Simulation summary

1. Cs2LiInCl6 (No. 123), under biaxial strain of +1.6% in the (001) plane: DFT-PBE hole eff. mass (directional harmonic avg.) 1.984 m_0, E_strained − E_unstrained 2.113 meV/atom, average in-plane normal stress (+ tensile, − compressive) 0.711 GPa
2. W3NbS8 (No. 187), under biaxial strain of +3% in the (0001) plane: PBE+D3(BJ) lattice constant a 3.284 Å, cell parameter along the c axis 23.89 Å, theoretical density 6.707 g/cc, mean nearest-neighbour distance 2.442 Å, shortest W–neighbor distance in the first coordination shell 2.435 Å, longest W bond length in the first coordination shell 2.436 Å